{"formula": "Ti3Co3Ge2Si", "sg": "P-6", "xc": "DFT (PBEsol)", "a [Å]": 6.032, "unit cell dimension c [Å]": 3.726, "density ρ [g/cm³]": 6.985, "mean nearest-neighbour (NN) spacing [Å]": 2.396, "mean nearest-neighbour (NN) distance of titanium for a coordination number of 15 [Å]": 2.830}
{"formula": "tetragonal CsAuCl3 perovskite", "case": "neutral Cu in an interstitial position, 30 atoms per supercell", "xc": "DFT (r2SCAN)", "remark": "doubtful: the moment doesn't fit the electron count, so bands are partly filled on this k-mesh", "cell spin magnetic moment [μB]": 0.556, "maximum local spin moment [μB]": 0.089}
{"formula": "InTe", "sg": "R3m, #160", "case": "ultrathin sheet, 2 monolayers", "xc": "PBE+D3", "reciprocal of the direction-averaged inverse hole effective mass [m0]": 1.052}
{"formula": "Ga2Te3(010) slab", "sg": "Cc, #9", "case": "19.3 Å thick", "xc": "PBEsol+D3", "remark": "doubtful: it includes the strain energy of another functional's geometry", "surface formation energy [J/m²]": 0.5}
{"formula": "ordered Mg0.5Zn0.5", "sg": "Amm2, #38", "xc": "DFT (PBEsol)", "density ρ [g/cm³]": 4.125, "mean nearest-neighbour (NN) spacing [Å]": 2.682, "a [Å]": 4.299, "b lattice parameter [Å]": 8.456, "unit cell dimension c [Å]": 5.959, "mean nearest-neighbour (NN) distance of zinc for a coordination number of 12 [Å]": 2.935}
{"formula": "ilmenite NiTiO3", "sg": "R-3", "case": "(0001) surface, 4.6 Å film", "xc": "PBEsol+U", "computed band-gap energy [eV]": 1.1}
{"formula": "Rb2CdI2Cl2", "sg": "I4/mmm", "xc": "B3LYP", "computed band-gap energy [eV]": 3.8}
{"formula": "GeSc2SeTe3(100) slab", "sg": "Imm2, #44", "case": "14.3 Å thick", "xc": "DFT (PBE)", "remark": "doubtful: it includes the strain energy of another functional's geometry", "surface formation energy [J/m²]": 0.2}
{"formula": "L12 PtAu3(111) slab", "case": "4.7 Å thick", "xc": "DFT (PBEsol)", "surface formation energy [J/m²]": 1.3}
{"formula": "CuInP2Se6", "sg": "P-31c, #163", "case": "ultrathin sheet, 2 monolayers", "xc": "PBEsol+D3(BJ)", "E_vac − E_CBM [eV]": 4.9}
{"formula": "ZrTe2", "sg": "P-3m1, #164", "case": "I atom occupying a Te lattice site, 5.56% I doping, +1% biaxial strain in the (0001) plane", "xc": "PBE+D3(BJ)", "a [Å]": 3.904, "unit cell dimension c [Å]": 6.563, "doped-site bond distance d_avg, averaged over the 3 nearest neighbours [Å]": 2.971, "ΔV_atom/V_atom [%]": 0.686}
{"formula": "6H-ZnS(10-10) slab", "case": "7.7 Å thick", "experiment": "bulk ZnS (6H, P63mc): band gap 3.84 eV", "xc": "DFT (LDA)", "computed band-gap energy [eV]": 0.8}